[r2SCAN] monoclinic Mg3NiY [P21/m]: elastic constant C46 = 6.2 GPa
[r2SCAN] triclinic HfN4Sr4 [P-1]: elastic constant C11 = 136 GPa, elastic constant C12 = 47.0 GPa, elastic constant C13 = 60.1 GPa, elastic constant C22 = 146 GPa, elastic constant C23 = 44.8 GPa, elastic constant C33 = 117 GPa
[r2SCAN+rVV10] monoclinic C8H4O4Zn [P21/c]: elastic constant C44 = 11.9 GPa, elastic constant C55 = 15.6 GPa, elastic constant C66 = 13.7 GPa, elastic constant C15 = -11.0 GPa, elastic constant C25 = 1.6 GPa, elastic constant C35 = -10.1 GPa
[r2SCAN] Zr4Fe2In5 [P2/m]: elastic constant C46 = 1.3 GPa